DFT results

Crystal; Symmetry; Functional; Elastic constant C11 [GPa]; Elastic constant C12 [GPa]; Elastic constant C13 [GPa]; Elastic constant C33 [GPa]; Elastic constant C44 [GPa]; Elastic constant C66 [GPa]
MnPt6Ge; P4/mmm; r²SCAN; 301; 195; 185; 305; 80.8; 97.0